First-principles data

According to r2SCAN, a vacancy of O in alpha-Al2O3 (R-3c) (charge -2, atom: O with 3 Al at 1.74 to 1.83 Å, 2.9 Å from the defect) (remark: leaves out electrons in basins with no nucleus) has an O Bader charge q (ground state) of -1.67 e and a shift in the QTAIM atomic charge of O from its value in the defect-free crystal of 0.00 e.
According to r2SCAN, interstitial H next to interstitial O in α-quartz SiO2 (P3221) (charge -1) has an atoms-in-molecules (AIM) charge of one oxygen atom 0.6 Å from the defect's center of -1.43 e, an atoms-in-molecules (AIM) charge of one silicon atom 1.3 Å from the defect's center of 3.25 e, an atoms-in-molecules (AIM) charge of one oxygen atom 1.7 Å from the defect's center of -1.60 e, an atoms-in-molecules (AIM) charge of one silicon atom 2.3 Å from the defect's center of 3.21 e, an atoms-in-molecules (AIM) charge of one oxygen atom 2.5 Å from the defect's center of -1.62 e and an atoms-in-molecules (AIM) charge of one oxygen atom 2.6 Å from the defect's center of -1.61 e.
According to r2SCAN on r2SCAN+rVV10 geometries, an O atom (bonded to C) of intact adsorbed W(CO)6 on surface-hydroxylated m-HfO2(-111) (2.3 OH_t and 2.3 OH_br per nm²) (coverage 0.76 per nm²) (remark: a bond of the surface opens) has a ground-state QTAIM charge of O of -1.14 e, a Bader atomic charge q(O) in the core-hole final state, hole charge counted of -0.69 e and a screening electrons gained by the adsorbate with the core hole (Bader count, which overstates charge transfer) of 0.16.
According to r2SCAN on r2SCAN+rVV10 geometries, a surface O atom (bonded to Ga, In and Zn; 2.5 Å below the adsorbate-free surface's top heavy atom) beside reacted ZnMe2 (split into CH3Zn (on O) and CH3 (on In)) on bare amorphous InGaZnO4 (coverage 0.86 per nm²) (remark: one small patch, and a learned potential made the glass; other products may be lower) has a ground-state QTAIM charge of O of -1.27 e and a Bader atomic charge q(O) in the core-hole final state, hole charge counted of -0.80 e.